DFT results

Task: estimate the r2SCAN+rVV10 result for a surface Ir atom (bonded to 9 Ir, and to O of the adsorbate; 0.1 Å above the adsorbate-free surface's top heavy atom) beside reacted HCHO (split into CHO (on Ir) and H (on Ir)) on bare Ir(111) surface (adsorbed at a surface density of 0.98 × 10¹⁴ per cm²) (remark: other products may be lower).
Answer: shortest bond length Ir-Ir 2.68 Å, longest bond length Ir-Ir 2.78 Å and bond length Ir-O (to the adsorbate) 2.14 Å